Simulation summary

- CuAg3Si2S2Se4 (space group P1, triclinic): DFT-HSE06 energy of mixing ΔE_mix (reference states: Cu2SiSSe2 and Ag2SiSSe2, both in space group Cmc21) 6.768 meV per atom